Simulation summary

formula; case; method; remark; isotropic Al-27 hyperfine coupling constant of the atom with the largest spin density, charge state +1 [MHz]
an O vacancy near the interface of Al2O3 on In0.5Ga0.5As(110); 2.5 Å into the amorphous Al2O3 from interface 2, the lower (110) face of In0.5Ga0.5As against Al2O3, at a site bonded to 3 Al; hybrid DFT (HSE06); "one site in one model; this method missed its lab check"; 1032.7